First-principles data

PBEsol predicts that diffusion of the pair of substitutional Ru and a vacancy on Ni sites in bulk CsCl-type NiAl (remark: not checked against measurements) has a barrier to migration of 3.40 eV.
TASK gives defect complex of an oxygen vacancy and an added nitrogen atom near the a-SiO2/a-InGaZnO4 heterointerface (model 2) (at a depth of 1.3 Å in amorphous InGaZnO4 from interface 2) (remark: one site in one model; a metastable level in HSE06; the glass itself may hold the carrier; includes a wider rearrangement of the stack; an unsure charge correction; the same calculation in HSE06 missed its lab check) an E_t − E_v (+5/+4), a-InGaZnO4 of 0.93 eV.